According to HSE06-D3(BJ)//r2SCAN+rVV10 with a CCSD(T) cluster correction, the etch step (*Si)Si(OH)3 + HF(g) → *SiH + SiF(OH)3(g) (HF breaking the last Si-Si back bond; once the site has reacted with 2 H2O) on H-Si(110) surface with each top Si atom singly terminated (1.25 nm² slab model) (remark: r2SCAN+rVV10 missed its lab check on barriers) has an activation barrier (from the adsorbed state) of 1.85 eV and a transition-state energy (relative to the separated reactants) of 1.43 eV.
At the rev-vdW-DF2//r2SCAN+rVV10 level, the etch step *Al + *OH + HI(g) → *Al-I + H2O(g) (HI turning OH into H2O) on Al2O3(0001) (α phase) with a hydroxylated surface of 5.1 terminal and 5.1 bridging OH per square nanometre (1.37 nm² slab model) (remark: not checked against measurements; a higher saddle may lie on the way; the saddle covers only a later part of the step; the saddle may be that of another motion) shows an activation barrier (from the start of the path) of 0.02 eV, a transition-state energy (relative to the separated reactants) of -0.78 eV and an overall barrier (largest rise from any state to a later one, desorption included) of 0.76 eV.
At the HSE06-D3(BJ)//r2SCAN+rVV10 level, the reaction N2H4(g) + Cl* → N2H3* + HCl(g) (exchange with a surface group; the molecule's H atom bonds to the surface group's Cl atom, and the rest of the molecule stays on the surface) at a surface Ga atom on GaN(0001) with co-adsorbed H on surrounding sites (H adatoms at 0.75 per surface atom, one of them on an adjacent Ga, 1.05 nm² cell) (remark: not checked against measurements; the barrier may be largely the molecule's release from another site; the products lie above the transition state; the saddle covers only part of the step) shows an activation barrier (from the adsorbed state) of 0.33 eV, a transition-state energy (relative to the separated reactants) of -1.82 eV and an overall barrier (largest rise from any state to a later one, desorption included) of 2.36 eV.
According to HSE06-D3(BJ)//r2SCAN+rVV10, the etch step F2(g) → F (on a further Ge and a further Si) + F (on the site's neighbour Si), with the surface's Ge-Si parted (the first reaction of F2 near the Ge-Si back bond of (*Ge)(*Si)(*SiF)GeF) on Si0.5Ge0.5(100)-(2×1):F (one F per dimer atom) (at a site with one Ge that starts bonded to F at 1.75, Si at 2.40, Si at 2.47 and Ge at 2.44 Å, 1.22 nm² cell) (remark: r2SCAN+rVV10 missed its lab check on barriers; another bond may react more easily; one random arrangement of the alloy; the saddle may be that of another motion) has an activation barrier (from the adsorbed state) of -0.03 eV, a transition-state energy (relative to the separated reactants) of -0.03 eV, a reverse barrier of 6.34 eV and an overall barrier (largest rise from any state to a later one) of 0.00 eV.